DFT results

Calculations on the reaction Si-CH3 + H2 → Si-H + CH4 of one molecule with one Si-CH3 bond in hydrogenated amorphous silicon-carbon alloy (a-SiC:H) with 42 at.% H (model composition Si40C44H60) (one representative site: d(Si–C) = 1.88 Å, attacked Si neighbors 4 C, leaving C neighbors 3 H + 1 Si, ∠Si–C–X = 106°, 108°, 120° from this bond) with r2SCAN+rVV10 (remark: this method missed its lab check on reaction energies; the glass is a bond-switching model) yield an E(reacted glass) + E(gas-phase by-product) − E(pristine glass) − E(gas-phase reactant) of -0.25 eV.